Calculated properties

Calculations on P6₃/mmc GaS(0001) deposited on P-1 In₄Sn₃O₁₂(100), coincidence cell 2 with r²SCAN+rVV10 with HSE06 band edges yield a valence band lineup (film measured from the substrate) of 1.47 eV and a conduction band lineup (film measured from the substrate) of 0.965 eV.